First-principles data

PBEsol predicts that Pt9GdMg2 in R-3m (with the lattice vectors of Mg2GdNi9) (remark: doubtful) has a net moment of 0.58 μB/atom.
HSE06 predicts that InFe6Sb in P4/mmm (+2.4% isotropic strain within the (001) plane) has a net moment of 2.21 μB/atom.
LDA gives PtFe2B2 in P4/mbm a net moment of 0.62 μB/atom.
PBEsol predicts that Zn4Co3Fe in P4/mmm (-1.5% isotropic strain within the (001) plane) has a net moment of 0.72 μB/atom.